Simulation summary

Crystal  Space group  Method  Formation energy per atom [eV atom⁻¹]  experiment
hexagonal LiMn₂N₂ (lithium manganese nitride)  P6₃/mmc  r2SCAN  -0.37  -
cubic MnFe₃B (manganese iron boride)  Pm-3m  r2SCAN  0.17  -
orthorhombic ScVIr₅B₃ (scandium vanadium iridium boride)  Cmmm  PBE  -0.53  -
orthorhombic Rb₂CoO₃ (rubidium cobalt oxide)  Cmcm  r2SCAN+rVV10  -1.47  -
hexagonal NaNbS₂ (sodium niobium sulfide)  P6₃/mmc  rev-vdW-DF2  -1.33  -
orthorhombic N1 O3 Tl1  Pnma  r2SCAN+rVV10  -0.63  N1 O3 Tl1 (orthorhombic, Pnma): formation enthalpy = -242 kJ/mol (298 K)
cubic Y-In compound Y₃In  Pm-3m  r2SCAN  -0.34  -
hexagonal Fe3 Ge1 Te1  P-6m2  r2SCAN  0.06  -
FeOsF6  P-1  r2SCAN+U  -2.12  -
RbVI3  P63/mmc  r2SCAN+rVV10  -1.19  -
trigonal Ge1 Sb4 Te4  P-3m1  PBE  -0.09  -
hexagonal CsBaTa₂S₆ (cesium barium tantalum sulfide)  P-6  r2SCAN  -1.57  -